According to r2SCAN+rVV10, a 2-atom niobium nucleus on the surface of monolayer MoS2 (minimum-energy piled-up or vertical arrangement) (remark: the heaped form may be barely stable, or a saddle) has a minimum Nb-Nb interatomic distance in the cluster of 2.04 Å, a minimum distance to surface S atoms of 2.59 Å, a total Bader charge of the cluster of 0.67 e, a net spin magnetization of the cluster by Hirshfeld partitioning of 2.2 μ_B and an adhesion energy relative to the free cluster frozen in its supported geometry (positive = bound) of 1.59 eV.
According to r2SCAN+rVV10, a supported Nb_2 cluster on bare TiN(100) (lowest-energy structure lying parallel to the surface) has a minimum Nb-Nb interatomic distance in the cluster of 2.25 Å, a minimum distance to surface N atoms of 2.05 Å, a total Bader charge of the cluster of 0.28 e, a net spin magnetization of the cluster by Hirshfeld partitioning of 0.2 μ_B and an adhesion energy relative to the free cluster frozen in its supported geometry (positive = bound) of 5.74 eV.